{"compound": "K3BaSe2Cl", "space_group": "P4/mmm", "method": "GLLB-SC", "computed maximum bandgap in the neighbourhood of the Fermi energy [eV]": 4.383, "computed HOMO-LUMO energy gap ΔEHL [eV]": 4.383}
{"compound": "2H-AuAlO2", "space_group": "P63/mmc", "system": "(11-20) surface plane, thickness t = 7.3 Å", "method": "HSE06@PBE", "computed Eg [eV]": 1.62}
{"compound": "ordered Ga0.75Al0.25P", "space_group": "Amm2", "system": "N incorporated on the P sublattice (next to 4 Ga), 1 of 16 replaced", "method": "GGA-PBE", "computed maximum bandgap in the neighbourhood of the Fermi energy [eV]": 0.914, "computed HOMO-LUMO energy gap ΔEHL [eV]": 0.914}
{"compound": "MgTaNbO6", "space_group": "P-421m", "system": "neutral Mg on the Ta site, 36-atom simulation cell", "method": "HSE06 hybrid DFT", "remark": "doubtful", "net magnetic moment of the simulation cell (spin only) [Bohr magnetons]": 1}
{"compound": "Ca2MgP2O8", "space_group": "R-3m", "method": "MACE-MPA-0 (machine-learned potential)", "remark": "doubtful: the cell and its end members may not have kept one structure", "formation energy referenced to the R-3m phases of Ca3P2O8 and Mg3P2O8 [meV per atom]": 30.19}
{"compound": "hafnium germanate (HfGeO4)", "space_group": "P2/c", "system": "(001) surface plane, thickness t = 7.4 Å", "method": "HSEsol", "computed Eg [eV]": 4.28}
{"compound": "face-centered cubic silver", "system": "Co substitutional, 1 of 27 replaced", "method": "vdW-DF-cx", "degree of spin polarisation around EF [%]": -31.78, "net magnetic moment of the simulation cell (spin only) [Bohr magnetons]": 1.202, "max. atomic spin moment ms [Bohr magnetons]": 1.614}
{"compound": "CdAlGaSe4", "space_group": "I-4", "method": "DFT-LDA", "θD from elastic constants [K]": 240.8}
{"compound": "BP", "system": "(110) film, about 8 Å thick", "method": "PBE+D3", "IP [eV]": 5.64}
{"compound": "WTiC2", "space_group": "P-6m2", "method": "GGA-PBEsol", "volume per atom [Å³ per atom]": 11.7}
{"compound": "tetragonal rutile vanadium dioxide", "system": "(001) surface plane, thickness t = 7.1 Å", "method": "PET-OMat-S (machine-learned potential)", "surface energy [J/m2]": 1.51}
{"compound": "Ga3Al3AsP5", "space_group": "Cm", "method": "AM05", "harmonic average of the effective mass of holes over crystal directions [m_e]": 0.268}
{"compound": "ScZnInO4", "space_group": "R3m", "system": "Li incorporated on the Zn sublattice, doped with 14.3% lithium", "method": "GGA-PBEsol", "remark": "doubtful", "net magnetic moment of the simulation cell (spin only) [Bohr magnetons]": 0.470, "max. atomic spin moment ms [Bohr magnetons]": 0.039}
{"compound": "PtSeTe", "space_group": "P3m1", "system": "(11-20) surface plane, thickness t = 9.8 Å", "method": "GGA-PBEsol", "mean nearest-neighbour distance [angstrom]": 2.496, "film thickness measured between the outermost atomic centers [angstrom]": 7.504, "minimum nearest-neighbour distance [angstrom]": 2.429}
{"compound": "B20 manganese monosilicide", "space_group": "P213", "system": "neutral Si on the Mn site, 32-atom simulation cell, Mn-rich chemical potentials", "method": "PET-OMat-S (machine-learned potential)", "E_f [eV]": 2.68}
{"compound": "Ga2AlAs3", "space_group": "P21", "system": "Si incorporated on the As sublattice (next to 3 Al and 1 Ga), 1 of 12 replaced", "method": "r2SCAN meta-GGA", "a-axis length [angstrom]": 3.983, "lattice parameter b [angstrom]": 6.620, "lattice constant c [angstrom]": 10.56, "avg. dopant–NN distance (4 neighbors) [angstrom]": 2.414, "volumetric strain based on volume per atom [%]": 0.011}